Simulation summary

| crystal | symmetry | method | result |
|---|---|---|---|
| triclinic ScAg₂YF₁₂ | P1̄ | the Bethe-Salpeter equation (on r²SCAN's bands) | lowest singlet exciton binding energy from the Bethe–Salpeter equation 2.851 eV; energy of the first bright exciton relative to the lowest singlet exciton 1224 meV; total oscillator strength f_tot of the first bright exciton 0.22 per nm³; first bright exciton's oscillator strength in its most strongly absorbed polarisation 0.7 per nm³; energy of the lowest singlet exciton relative to the lowest triplet 494.1 meV |
| Li2Ru4RhIr | P3m1 | r²SCAN | density 10.92 g/cm^3; ΔE vs. competing phases 100 meV per atom; atomization energy per atom 5.14 eV per atom; DOS at EF 0.75 per eV per atom |
| trigonal GaSrSiH | P3m1 | r²SCAN | density 4.14 g/cm^3; ΔE vs. competing phases -20 meV per atom |
| hexagonal HfTe | P6̄m2 | r²SCAN | formation energy per atom -0.77 eV per atom |